Cd5HgS6 (Cm), (010) surface, 18.9 Å film by Stillinger-Weber (force field) → surface energy 0.92 J/m²
MoWTa (Fmm2), (100) face, 8.0 Å film by PET-MAD-S 1.6 (machine-learned potential) → surface energy 3.58 J/m²
LaNaTe2 (R-3m), (10-10) face, 4.0 Å film by DFT-PBEsol → surface energy 0.55 J/m²
NiCo2Si6 (I4/mmm), (100) face, 5.7 Å film by DFT-r2SCAN (remark: doubtful: it includes the strain energy of another functional's geometry) → surface energy 1.87 J/m²
fcc copper, (110) face, 5.1 Å film by DFT-r2SCAN (remark: doubtful: it includes the strain energy of another functional's geometry) → surface energy 1.80 J/m²; vs observed: Cu (Fm-3m): mean surface energy 1.65 J/m²
hexagonal gallium mononitride, (10-10) face, 8.3 Å film by PET-OMAD-S (machine-learned potential) → surface energy 1.69 J/m²
NiCoSi4 (I4_1/amd), (110) face, 7.6 Å film by SevenNet-l3i5 (machine-learned potential) → surface energy 1.36 J/m²
Ta6C5Si (C2/m), (100) face, 14.6 Å film by r2SCAN+D3(BJ)-ATM (remark: doubtful: it includes the strain energy of another functional's geometry) → surface energy 3.54 J/m²
Al5N3As2 (I-4m2), (100) face, 5.3 Å film by SevenNet-0 (machine-learned potential) → surface energy 0.86 J/m²
Lu2Pd2Pb (P4/mbm), (100) surface, 7.7 Å film by DFT-PBEsol → surface energy 1.34 J/m²
Pd6GeSi2 (P-62m), (10-10) face, 17.0 Å film by DFT-r2SCAN → surface energy 1.50 J/m²
ZnO (F-43m), (110) surface, 8.2 Å film by rigid-ion Morse (force field) → surface energy 1.29 J/m²
cubic nickel diphosphide, (001) face, 10.8 Å film by MACE-MPA-0 (machine-learned potential) → surface energy 0.91 J/m²
WMoSi4 (Cmmm), (010) surface, 3.9 Å film by DFT-PBEsol (remark: doubtful: it includes the strain energy of another functional's geometry) → surface energy 2.64 J/m²
SnIn (P6_3/mmc), (10-10) face, 8.0 Å film by DFT-PBE → surface energy 0.31 J/m²
Pd2CaGe2 (I4/mmm), (100) face, 4.3 Å film by DFT-PBEsol → surface energy 1.10 J/m²
Cu2SrO3 (Pmmn), (100) face, 7.9 Å film by AM05 (remark: doubtful: it includes the strain energy of another functional's geometry) → surface energy 0.93 J/m²
VTiO4 (P-42_1m), (100) face, 9.1 Å film by PW91 (remark: doubtful: it includes the strain energy of another functional's geometry) → surface energy 0.62 J/m²
ZrVP (Pnma), (100) surface, 9.8 Å film by PET-MAD-S 1.6 (machine-learned potential) → surface energy 2.48 J/m²
fluorite-type SrCl2 (Fm-3m), (111) surface, 4.0 Å film by PW91 (remark: doubtful: it includes the strain energy of another functional's geometry) → surface energy 0.15 J/m²
FeNi (R-3m), (11-20) face, 3.8 Å film by DFT-r2SCAN (remark: doubtful: it includes the strain energy of another functional's geometry) → surface energy 2.27 J/m²
PbMgO2 (P4/nmm), (100) face, 6.4 Å film by PET-OMAD-S+D3(BJ) (machine-learned potential) → surface energy 1.25 J/m²
ZrTi2N3 (P-3m1), (10-10) surface, 10.7 Å film by DFT-PBEsol (remark: doubtful: it includes the strain energy of another functional's geometry) → surface energy 2.82 J/m²
WN2 (P63/mmc), (11-20) surface, 7.3 Å film by SevenNet-0 (machine-learned potential) → surface energy 1.58 J/m²